{"formula": "2-MnP4", "sg": "P-1", "xc": "r²SCAN+rVV10", "enthalpy of formation [eV per atom]": -0.39}
{"formula": "NaIO3", "sg": "R3c", "xc": "DFT (PBEsol)", "mean electronic dielectric constant ε_∞": 3.951, "direction-averaged n(0)": 1.988, "birefringence (n_e − n_o)": -0.093, "experiment": "NaIO3 (orthorhombic, Pnma): refractive index = 1.63 (at 589 nm, middle principal value)"}
{"formula": "B19 AuTi", "sg": "Pmma", "case": "+1% isotropic strain within the (001) plane", "xc": "HSE06 hybrid DFT", "magnetic moment per atom [μ_B/atom]": 0.66}
{"formula": "CaFe2I6", "sg": "C2/m", "xc": "rVV10", "average volume per atom [Å³ per atom]": 34.8}
{"formula": "MoV2C2", "sg": "R-3m", "xc": "TPSS", "average volume per atom [Å³ per atom]": 10.7}
{"formula": "BCsN2Na2", "sg": "I4/mmm", "xc": "DD-r²SCANH", "calculated bandgap [eV]": 4.74}
{"formula": "HgS2Zn", "sg": "I-42d", "case": "P = 4.5 GPa", "xc": "Stillinger-Weber (force field)", "remark": "without LO-TO splitting", "top zone-centre optical mode [cm⁻¹]": 487}
{"formula": "Mg3BN3 (magnesium boron nitride)", "sg": "P63/mmc", "case": "+1.6% equibiaxial strain in (10-10), other strain components zero", "xc": "HSEsol", "calculated bandgap [eV]": 2.43}
{"formula": "Sc2GaAl3P6", "sg": "P31m", "xc": "DFT (PBEsol)", "low-frequency dielectric constant": 12.7}
{"formula": "Ag2GaSnSr", "sg": "C2", "xc": "rev-vdW-DF2", "N(E) within ~0.4 eV of E_F [states/eV per atom]": 0.423}
{"formula": "Ga2Te5 (digallium pentatelluride)", "sg": "Cmc21", "xc": "r²SCAN+D3(BJ)", "electron effective mass [m_e]": 0.31}
{"formula": "BCl2KO3Zn2", "sg": "R32", "case": "+0.75% isotropic strain within the (0001) plane", "xc": "PBE0", "calculated minimum vertical band gap [eV]": 6.659, "energy difference ΔE with respect to the unstrained lattice [meV per atom]": 0.795, "average in-plane stress (tensile positive) [GPa]": 0.814}
{"formula": "Pb3SSe2", "sg": "P-3m1", "xc": "DFT (PBEsol)", "bulk modulus B [GPa]": 56}
{"formula": "Cu2O2Sr", "sg": "I41/amd", "case": "+2% uniaxial strain parallel to [001]", "xc": "DFT (PBEsol)", "remark": "without LO-TO splitting", "top zone-centre optical mode [cm⁻¹]": 595}
{"formula": "2H-barium nickelate", "case": "-3% uniaxial strain parallel to [0001]", "xc": "SevenNet-0 (machine-learned potential)", "lowest Γ-point phonon frequency excluding acoustic modes (imaginary reported as negative) [cm⁻¹]": 50.20}
{"formula": "W4Mo", "sg": "Fmmm", "xc": "DFT (PBEsol)", "N(E) within ~0.2 eV of E_F [states/eV per atom]": 0.506}